{"formula": "Cu3Pt2Ni", "sg": "P3m1", "xc": "DFT-HSE06", "formation enthalpy [eV per atom]": -0.1}
{"formula": "L21 NbCo2Al", "xc": "LAK", "formation enthalpy [eV per atom]": -0.4}